Computed values

## a-SiO2 with a surface OH coverage of 4.1 per nm², reaction [C4H9O3P]H* + Hf(MeCp)2Me(OMe) → [C4H9O3P]Hf(MeCp)2(OMe)* + CH4 (Hf(MeCp)2Me(OMe) = methoxo(methyl)bis(methylcyclopentadienyl)hafnium) at a full inhibitor layer of butylphosphonic acid (bound by BuPO3H2 + OH* → PC4H10O3* + H2O; 3.4 per nm²), 1.45 nm² supercell, gas pressure 10 Pa
transition-state theory on HSE06-D3(BJ)//r2SCAN+rVV10 results
remark: not checked against measurements; a spectator ligand has slipped on or left its metal; one patch of a glass that a learned potential made; the separated products may be too high; the slab has a lower form; with estimated vibrations
log10 k_des (k_des in s⁻¹) for the gaseous product at 250 °C: 6.2

## a-HfO2 with a surface OH coverage of 6.7 per nm², reaction C4H11O3Si* + H* → Si(nBu)(OH)3 at a full inhibitor layer of butyltrihydroxysilane (bound by Si(nBu)(OH)3 + OH* → SiC4H11O3* + H2O; 4.2 per nm²), 1.19 nm² surface unit cell
transition-state theory on r2SCAN+rVV10 results
remark: this method missed its lab check on layers' densities and losses; one patch of a glass that a learned potential made; the reference surface relaxed to a lower form
log10 k_des (k_des in s⁻¹) for the gaseous product at 250 °C: 0.4